Calculated properties

Sn4Zn2S3Se3 [C2/m], at 4.5 GPa / AM05 / computed band gap 0.00 eV